InAlSe3 [P61] / r²SCAN+rVV10 with independent particles and HSE06's gap, where absorption reaches 1 per μm (remark: by direct transitions alone, 0.19 eV above the indirect gap) / photon energy at which absorption reaches 1 per μm 2.82 eV
monoclinic Sc₅Se₆ [C2/m, monoclinic] / r2SCAN meta-GGA / phonon-limited resistivity at 300 K along the best direction in r2SCAN, with any correction for spin-orbit coupling 31.79 μΩ cm / product of density and phonon-limited resistivity at 300 K 180.6 μΩ cm g/cm³